Calculated properties

Hf2TaNbSi2 [Immm] was studied in HISS, where its theoretical band gap equals 0.00 eV.
CsRb₃Fe₂O₄ [Amm2] was studied in hybrid DFT (HSE06), where its theoretical band gap equals 1.11 eV.
SrHfAu₂ [P4/mmm] was studied in DFT-LDA, where its theoretical band gap equals 0.00 eV.
AgInGeSe₄ [I4̄] (+0.5% axial strain in the [001] direction) was studied in hybrid DFT (HSE06), where its theoretical band gap equals 1.90 eV. In experiments on unstrained AgInGeSe4 (tetragonal), the band gap is 1.58 eV.
Rb₂NaCaF₆ [Fm3̄m] was studied in LAK, where its theoretical band gap equals 0.00 eV.
Within PBEsol+SOC, TaNbRh₄Al₆ [I4/mmm] is found to have a theoretical band gap of 0.00 eV.
PtAu₃ [C2/m] ((001)-plane biaxial strain: -2.4%) was studied in optB88-vdW, where its theoretical band gap equals 0.00 eV.
Within MN12-SX, CaBe₂N₂ [I4/mcm] is found to have a theoretical band gap of 3.97 eV.